Task: estimate the GGA-PBE result for In₂N₅Sc₂Y in C2/m, #12 (remark: doubtful: it includes the strain energy of another functional's geometry).
Answer: energy of formation -0.94 eV/atom

Task: estimate the PBE+D3 result for a neutral S self-interstitial in Ga₄SSe₂Te in P3m1, #156 (relative to the pure elements, supercell of 32 atoms) (remark: doubtful: it includes the strain energy of another functional's geometry).
Answer: defect formation energy 0.70 eV

Q: What does GGA-PBEsol give for BeCd₂ in C2/c, #15?
A: The energy of formation is 0.24 eV/atom.

Q: What does SevenNet-l3i5 (machine-learned potential) give for a neutral O-site vacancy (5-fold site) in BST50 (BaSrTi₂O₆) in R3m, #160 (relative to the pure elements, supercell of 40 atoms)?
A: The defect formation energy is 5.13 eV.